amorphous oxide with a metal composition of In:Ga:Zn = 2:1:3, Zn atom (bonded to 4 O; 3.69 Å from the defect) at an O vacancy holding two H (charge +2; as one H on metal and a hydroxyl; the missing O was bonded to 4 In; nearest metals In at 2.2 Å, In at 2.2 Å, In at 2.5 Å, Zn at 3.0 Å and In at 3.1 Å) by HSE06 on r2SCAN geometries (remark: such values missed their lab check; a learned potential made the glass; includes a lasting rearrangement of the glass) → ⁶⁷Zn quadrupolar coupling constant C_Q 27.3 MHz
amorphous GaZnO_x (Ga/Zn = 1/2), Zn atom (bonded to 4 O at 1.90 to 2.08 Å), quenched sample no. 6, free of defects by r2SCAN with semicore states (remark: such values missed their lab check; a learned potential made the glass) → ⁶⁷Zn quadrupolar coupling constant C_Q 23.8 MHz
amorphous InZnO_x (In/Zn = 5/1), Zn atom (bonded to 5 O; to 4 O without the defect; 3.35 Å from the defect) at an O vacancy holding two H (charge 0; as two H on metals; the missing O was bonded to 3 In; nearest metals In at 1.8 Å, In at 2.2 Å, In at 2.3 Å, In at 3.1 Å and In at 3.3 Å) by LAK on r2SCAN geometries (remark: such values missed their lab check; a learned potential made the glass; includes a lasting rearrangement of the glass) → ⁶⁷Zn quadrupolar coupling constant C_Q 18.5 MHz
amorphous InZnO_x (In/Zn = 1/5), Zn atom (bonded to 4 O; 2.52 Å from the defect) at interstitial H (charge -1; as a hydroxyl; nearest metals Zn at 2.5 Å, Zn at 2.5 Å, Zn at 2.5 Å, Zn at 2.6 Å and Zn at 3.1 Å) by LAK on r2SCAN geometries (remark: such values missed their lab check; a learned potential made the glass; it may ionize in a larger cell; metals trap two of the electrons, and in HSE06 such forms are almost never as stable as charge +1) → ⁶⁷Zn quadrupolar coupling constant C_Q -20.3 MHz
amorphous GaZnO_x (Ga/Zn = 1/5), Zn atom (bonded to 5 O; 3.99 Å from the defect) at an O vacancy (charge 0; the missing O was bonded to 1 Ga and 2 Zn; nearest metals Zn at 1.6 Å, Zn at 1.6 Å, Ga at 2.4 Å, Zn at 2.7 Å and Zn at 2.8 Å) by LAK on r2SCAN geometries (remark: such values missed their lab check; a learned potential made the glass) → ⁶⁷Zn quadrupolar coupling constant C_Q -23.1 MHz
amorphous In-Ga-Zn oxide (In:Ga:Zn = 3:1:2), Zn atom (bonded to 5 O; 2.78 Å from the defect) at interstitial H (charge +1; as a hydroxyl; nearest metals In at 2.5 Å, Ga at 2.5 Å, In at 2.6 Å, In at 2.7 Å and Zn at 2.8 Å) by r²SCAN (remark: such values missed their lab check; a learned potential made the glass) → ⁶⁷Zn quadrupolar coupling constant C_Q 25.5 MHz, electric-field-gradient (EFG) asymmetry η 0.20
amorphous InZnO_x (In/Zn = 1/3), Zn atom (bonded to 4 O; 3.68 Å from the defect) at an O vacancy (charge +2; the missing O was bonded to 2 In and 2 Zn; nearest metals In at 2.4 Å, In at 2.5 Å, Zn at 2.5 Å, Zn at 2.9 Å and Zn at 2.9 Å) by r²SCAN (remark: such values missed their lab check; a learned potential made the glass; the sign means little, as η is near 1) → ⁶⁷Zn quadrupolar coupling constant C_Q 10.6 MHz, electric-field-gradient (EFG) asymmetry η 0.97
amorphous In-Ga-Zn oxide (In:Ga:Zn = 1:3:6), Zn atom (bonded to 4 O at 1.93 to 2.04 Å), defect-free, quenched sample 6 by r2SCAN with semicore states (remark: such values missed their lab check; a learned potential made the glass) → ⁶⁷Zn quadrupolar coupling constant C_Q 17.7 MHz
amorphous GaZnO_x (Ga/Zn = 2/1), Zn atom (bonded to 4 O; 2.63 Å from the defect) at an O vacancy with one H 3.5 Å away (charge -1; as H on metal; the missing O was bonded to 2 Ga and 1 Zn; the metals nearest to the vacant site are Ga at 1.3 Å, Ga at 1.8 Å, Zn at 2.1 Å, Ga at 3.2 Å and Ga at 3.5 Å) by HSE06 on r2SCAN geometries (remark: such values missed their lab check; a learned potential made the glass; metals trap two of the electrons) → ⁶⁷Zn quadrupolar coupling constant C_Q 28.6 MHz
amorphous oxide with a metal composition of In:Ga:Zn = 1:1:4, Zn atom (bonded to 4 O; 3.11 Å from the defect) at an O vacancy holding one H (charge +1; as H on metal; the missing O was bonded to 1 Ga and 2 Zn; nearest metals Ga at 1.8 Å, Zn at 2.1 Å, Zn at 2.8 Å, Zn at 3.2 Å and Zn at 3.3 Å) by HSE06 on r2SCAN geometries (remark: such values missed their lab check; a learned potential made the glass) → ⁶⁷Zn quadrupolar coupling constant C_Q 43.8 MHz
amorphous InZnO_x (In/Zn = 1/2), Zn atom (bonded to 5 O; to 4 O without the defect; 3.19 Å from the defect) at an O vacancy (charge +2; the missing O was bonded to 2 In and 2 Zn; nearest metals Zn at 1.7 Å, In at 2.2 Å, In at 2.3 Å, Zn at 2.9 Å and Zn at 3.2 Å) by HSE06 on r2SCAN geometries (remark: such values missed their lab check; a learned potential made the glass; the sign means little, as η is near 1) → ⁶⁷Zn quadrupolar coupling constant C_Q -14.3 MHz
amorphous GaZnO_x (Ga/Zn = 5/1), Zn atom (bonded to 4 O; to 5 O without the defect; 2.92 Å from the defect) at interstitial H (charge +1; as a hydroxyl; nearest metals Ga at 2.3 Å, Ga at 2.8 Å, Ga at 2.9 Å, Zn at 2.9 Å and Ga at 3.1 Å) by HSE06 on r2SCAN geometries (remark: such values missed their lab check; a learned potential made the glass) → ⁶⁷Zn quadrupolar coupling constant C_Q 26.8 MHz
amorphous In-Ga-Zn oxide (In:Ga:Zn = 2:3:1), Zn atom (bonded to 4 O; 3.23 Å from the defect) at an O vacancy with one H 2.6 Å away (charge -1; as H on metal; the missing O was bonded to 3 In; the metals nearest to the vacant site are In at 1.5 Å, In at 2.0 Å, In at 2.3 Å, Ga at 3.1 Å and Zn at 3.2 Å) by LAK on r2SCAN geometries (remark: such values missed their lab check; a learned potential made the glass; metals trap two of the electrons, and in HSE06 such forms are almost never as stable as charge +1) → ⁶⁷Zn quadrupolar coupling constant C_Q 27.1 MHz
amorphous InZnO_x (In/Zn = 1/1), Zn atom (bonded to 4 O; 2.66 Å from the defect) at interstitial H (charge -1; as a hydroxyl; nearest metals Zn at 2.5 Å, Zn at 2.6 Å, Zn at 2.7 Å, In at 2.9 Å and Zn at 3.2 Å) by LAK on r2SCAN geometries (remark: such values missed their lab check; a learned potential made the glass; it may ionize in a larger cell; metals trap two of the electrons, and in HSE06 such forms are almost never as stable as charge +1; the sign means little, as η is near 1) → ⁶⁷Zn quadrupolar coupling constant C_Q 14.8 MHz
amorphous In-Ga-Zn oxide (In:Ga:Zn = 3:2:1), Zn atom (bonded to 4 O at 1.95 to 1.97 Å), defect-free, quenched sample 3 by LAK on r2SCAN geometries (remark: such values missed their lab check; a learned potential made the glass; the sign means little, as η is near 1) → ⁶⁷Zn quadrupolar coupling constant C_Q 9.8 MHz
amorphous oxide with a metal composition of In:Ga:Zn = 2:1:2, Zn atom (bonded to 5 O; 3.01 Å from the defect) at an O vacancy with one H 2.9 Å away (charge -1; as H on metal; the missing O was bonded to 2 Ga and 1 Zn; the metals nearest to the vacant site are In at 2.1 Å, In at 2.1 Å, Zn at 2.2 Å, Zn at 3.3 Å and Ga at 3.4 Å) by LAK on r2SCAN geometries (remark: such values missed their lab check; a learned potential made the glass; it may ionize in a larger cell; metals trap two of the electrons, and in HSE06 such forms are almost never as stable as charge +1; includes a lasting rearrangement of the glass) → ⁶⁷Zn quadrupolar coupling constant C_Q -25.1 MHz
amorphous InGaZnO4, Zn atom (bonded to 4 O; 2.82 Å from the defect) at interstitial H (charge +1; as a hydroxyl; nearest metals Zn at 2.6 Å, In at 2.6 Å, Ga at 2.6 Å, In at 2.7 Å and Zn at 2.8 Å) by HSE06 on r2SCAN geometries (remark: such values missed their lab check; a learned potential made the glass; includes a lasting rearrangement of the glass) → ⁶⁷Zn quadrupolar coupling constant C_Q 24.4 MHz
amorphous InZnO_x (In/Zn = 2/1), Zn atom (bonded to 4 O; 3.98 Å from the defect) at an O vacancy with one H 3.3 Å away (charge -1; as H on metal; the missing O was bonded to 3 In and 1 Zn; the metals nearest to the vacant site are In at 1.8 Å, In at 1.9 Å, In at 2.0 Å, In at 3.4 Å and In at 3.5 Å) by LAK on r2SCAN geometries (remark: such values missed their lab check; a learned potential made the glass; metals trap two of the electrons, and in HSE06 such forms are almost never as stable as charge +1) → ⁶⁷Zn quadrupolar coupling constant C_Q 22.0 MHz
amorphous Ga-Zn oxide (Ga:Zn = 1:1), Zn atom (bonded to 4 O; 3.90 Å from the defect) (the lower in coupling of 2 such) at an O vacancy (charge 0; the missing O was bonded to 1 Ga and 3 Zn; nearest metals Zn at 1.4 Å, Zn at 1.8 Å, Zn at 2.1 Å, Ga at 2.2 Å and Ga at 3.5 Å) by r²SCAN (remark: such values missed their lab check; a learned potential made the glass) → ⁶⁷Zn quadrupolar coupling constant C_Q 23.0 MHz, electric-field-gradient (EFG) asymmetry η 0.39
amorphous In-Ga-Zn oxide (In:Ga:Zn = 1:1:2), Zn atom (bonded to 4 O; 3.82 Å from the defect) at interstitial H (charge +1; as a hydroxyl; nearest metals Zn at 2.4 Å, Zn at 2.6 Å, Zn at 2.8 Å, Ga at 2.9 Å and In at 3.0 Å) by LAK on r2SCAN geometries (remark: such values missed their lab check; a learned potential made the glass; includes a lasting rearrangement of the glass) → ⁶⁷Zn quadrupolar coupling constant C_Q 20.7 MHz
amorphous oxide with a metal composition of In:Ga:Zn = 3:1:1, Zn atom (bonded to 4 O at 1.88 to 2.02 Å), quenched sample no. 6, free of defects by LAK on r2SCAN geometries (remark: such values missed their lab check; a learned potential made the glass) → ⁶⁷Zn quadrupolar coupling constant C_Q 22.9 MHz
amorphous oxide with a metal composition of In:Ga:Zn = 2:1:1, Zn atom (bonded to 4 O; 3.00 Å from the defect) at an O vacancy with one H 2.2 Å away (charge -1; as H on metal; the missing O was bonded to 1 In and 2 Ga; the metals nearest to the vacant site are Ga at 1.0 Å, Ga at 1.8 Å, In at 2.7 Å, In at 3.0 Å and Zn at 3.4 Å) by HSE06 on r2SCAN geometries (remark: such values missed their lab check; a learned potential made the glass; metals trap two of the electrons, and in HSE06 such forms are almost never as stable as charge +1) → ⁶⁷Zn quadrupolar coupling constant C_Q -14.1 MHz
amorphous oxide with a metal composition of In:Ga:Zn = 5:1:3, Zn atom (bonded to 4 O; 3.16 Å from the defect) at an O vacancy with one H 3.0 Å away (charge -1; as H on metal; the missing O was bonded to 1 Ga and 2 Zn; the metals nearest to the vacant site are Ga at 1.6 Å, Zn at 1.7 Å, Zn at 2.0 Å, Zn at 3.0 Å and Zn at 3.2 Å) by r²SCAN (remark: such values missed their lab check; a learned potential made the glass; it may ionize in a larger cell; metals trap two of the electrons, and in HSE06 such forms are almost never as stable as charge +1) → ⁶⁷Zn quadrupolar coupling constant C_Q 26.7 MHz, electric-field-gradient (EFG) asymmetry η 0.46
amorphous oxide with a metal composition of In:Ga:Zn = 1:3:2, Zn atom (bonded to 5 O at 2.03 to 2.19 Å), quenched sample no. 8, free of defects by r2SCAN with semicore states (remark: such values missed their lab check; a learned potential made the glass) → ⁶⁷Zn quadrupolar coupling constant C_Q 29.6 MHz